Calculated properties

At the r2SCAN meta-GGA level, a hydrogen–oxygen defect pair (H$_{\mathrm{i}}$–O$_{\mathrm{i}}$) in bixbyite yttrium sesquioxide (charge state -1) (remark: such values missed their lab check, which had only other elements) shows an initial-state Y 3d binding-energy shift from the perfect crystal (one atom 4.8 Å from the defect's centre) of -0.43 eV.